According to GGA-PBEsol, Al1 Co4 Ga3 Hg4 Rh4 in P-43m, cubic has a near-Fermi-level density of states (DOS, window half-width ≈ 0.4 eV) of 0.884 states/eV per atom, a spin polarisation near the Fermi level of -18.33 %, a highest spin moment of any atom of 0.241 μB and an excess enthalpy over a mechanical mixture of F-43m RhCoHgAl and F-43m RhCoHgGa of -1.034 meV/atom.
According to r²SCAN, Hf3 Mn1 Pd2 in P4mm, tetragonal has a near-Fermi-level density of states (DOS, window half-width ≈ 0.4 eV) of 0.604 states/eV per atom, a spin polarisation near the Fermi level of -6.76 % and a highest spin moment of any atom of 3.837 μB.
At the BEEF-vdW level, a (100)-cut slab of chromium diphosphide (CrP2) (thickness ≈ 7 Å) shows a near-Fermi-level density of states (DOS, window half-width ≈ 0.2 eV) of 0.574 states/eV per atom.
According to MACE-MPA-0 (machine-learned potential), inverse trirutile Cr2WO6(1 0 0) surface (film thickness 6.8 Å) (remark: not the ground state) has a surface energy of 1.35 J m-2.
At the SevenNet-l3i5 (machine-learned potential) level, neutral Co on the Ir site (next to 8 Co and 4 Ir) in Co5 Ir3 in I4/mmm, tetragonal (Ir-rich case, periodic cell with 32 atoms) shows an energy of formation of -0.26 eV.
At the GGA-PBEsol level, Ag-site Mg in Ag1 F6 Fe1 Rb2 in Fm-3m, cubic (1 out of 4) (remark: not the ground state; doubtful) shows a M_tot per cell of 19 μB.
At the rev-vdW-DF2 level, Ir1 Rh1(0 1 0) surface in Pmmn, orthorhombic (film thickness 11.4 Å) shows a WF of 5.64 eV.
According to GGA-PBEsol, Li2 S2 Si1 Te2 Zn1 in C2, monoclinic has a crystallographic density D_x of 3.880 g cm⁻³, an average nearest-neighbor distance of 2.329 Å, a lattice parameter along the a axis of 12.94 Å, a b lattice parameter of 5.644 Å, a c-axis lattice parameter of 5.418 Å and a lattice parameter β (conventional cell) of 112.6 deg.
At the r²SCAN level, Al2 Ga1 In1 P2 Sb2 in P1, triclinic shows a v_L (polycrystal) of 5.154 km s⁻¹, a S-wave velocity of the polycrystalline material of 2.943 km s⁻¹ and a Θ_D (elastic) of 330.0 K.
According to GGA-PBEsol, orthorhombic beryllium silicon nitride(0 1 0) surface (film thickness 8.6 Å) has an ionization potential (IP) of 6.38 eV.
At the r2SCAN+D3(BJ)-ATM level, the neutral Ca self-interstitial in 6H-perovskite Ba3CaRu2O9 (supercell size: 30 atoms, reference: pure elements) (remark: not the ground state) shows an energy of formation of -0.52 eV.
According to MVS, Hf3 Mo4 N4 Ti1 in I4mm, tetragonal has a near-Fermi-level density of states (DOS, window half-width ≈ 0.4 eV) of 0.435 states/eV per atom.
At the GGA-PBEsol level, Fe1 Ta5(1 1 0) surface in P4/mmm, tetragonal (film thickness 9.0 Å) shows a calculated E_gap of 0.00 eV.
According to HSE, the (1 0 0) face of orthorhombic gersdorffite (nickel arsenic sulfide) (film thickness 11.2 Å) has a calculated E_gap of 0.00 eV.
According to HSE12s, Ag1 Zn4(0 0 1) surface in C2/m, monoclinic (film thickness 5.5 Å) has a calculated E_gap of 0.00 eV.
According to PET-OMat-S (machine-learned potential), La2 Rh3 Zn1 in P63/mmc, hexagonal has a shear modulus (VRH average) of 14.42 GPa, a Hill-averaged Young's modulus of 41.39 GPa, a C11 of 160.2 GPa, a C12 of 62.76 GPa, a C13 of 86.71 GPa and a C33 of 165.4 GPa.
According to rev-vdW-DF2, As substituting for Se in BaAg2GeSe4 in I222 (1 in 16) (remark: doubtful: it includes the strain energy of another functional's geometry) has a substitutional energy of 1.21 eV.
According to r²SCAN, B4 Fe3(0 1 0) surface in Immm, orthorhombic (film thickness 4.4 Å) has a net spin moment of 0.77 μ_B/atom.
According to r²SCAN, As-site Pb (site 2 of 3) in As4 Cu3 Pt1 Sr2 in P-4m2, tetragonal (with 25% lead) has a lattice parameter along the a axis of 4.403 Å, a c-axis lattice parameter of 10.41 Å, a mean dopant–neighbour distance over the 4 closest atoms of 2.669 Å and a volumetric strain based on volume per atom of 6.614 %.
At the HSE level, Ga3 Ge2 La3 Mn1(10-10) surface in P-62m, hexagonal (film thickness 18.7 Å) (remark: not the ground state; doubtful) shows a WF of 2.63 eV.
At the GGA-PBEsol level, Ba1 Ni4 O8 in R-3m, rhombohedral shows a near-Fermi-level density of states (DOS, window half-width ≈ 0.4 eV) of 0.660 states/eV per atom, a spin polarisation near the Fermi level of 54.27 % and a highest spin moment of any atom of 0.719 μB.
According to SOGGA, vanadium-site Ti (site 4 of 4) in Rh1 V15 in Pm-3m, cubic (1 out of 30) (remark: doubtful: it includes the strain energy of another functional's geometry) has a substitutional energy of 0.26 eV.
At the DFT-LDA level, Au1 Ba1 Ge1 In2 in I4mm, tetragonal shows a formation enthalpy of -0.57 eV atom⁻¹.
At the r2SCAN+D3(BJ)-ATM level, Ta-site Sn in Mg2 N3 Ta1 in C2/m, monoclinic (1 out of 6) shows a calculated largest eigenvalue gap in the neighborhood of the Fermi level of 1.874 eV and a calculated E_LUMO − E_HOMO of 0.000 eV.